DFT results

Compound & Symmetry & System & Functional & Calculated energy band gap [eV] \\
\hline
MnCo2Ga3 & P4/mmm & on the lattice of MnCo2Al3 & HSEsol & 0.00 \\